Computed values

c-elemental silicon, Pt<sub>Si</sub>–O<sub>i</sub> pair, charge -1, spin 1/2, about Cs symmetry, nucleus: Si with 1 Pt at 2.34 Å and 3 Si at 2.34 to 2.36 Å, 2.34 Å from the atom with the most spin, mean of 2 alike | PBEsol on HSE06 geometries (remark: not a gapped ground state in this method; sensitive to the k-mesh; rough, as it's sensitive to the k-mesh; the isotropic part lacks core polarization) | isotropic ²⁹Si hyperfine coupling a: -36.4 MHz | axial ²⁹Si hyperfine coupling b (A∥ = a + 2b): -8.38 MHz
4H-carborundum, Fe<sub>i</sub>, 4H polytype, charge -1, spin 1/2, about C1 symmetry, nucleus: Si with 4 C at 1.78 to 1.90 Å, 3.8 Å from the atom with the most spin | HSE06 (remark: the isotropic part lacks core polarization) | isotropic ²⁹Si hyperfine coupling a: -25.3 MHz | axial ²⁹Si hyperfine coupling b (A∥ = a + 2b): -1.58 MHz
beta-trisilicon tetranitride (space group P6<sub>3</sub>/m, No. 176), Mn<sub>Si</sub>, charge -2, spin 5/2, about Cs symmetry, nucleus: Si with 4 N at 1.65 to 1.76 Å, 3.13 Å from the atom with the most spin, mean of 2 alike | PBEsol on HSE06 geometries (remark: the isotropic part lacks core polarization) | isotropic ²⁹Si hyperfine coupling a: -4.86 MHz | axial ²⁹Si hyperfine coupling b (A∥ = a + 2b): -0.46 MHz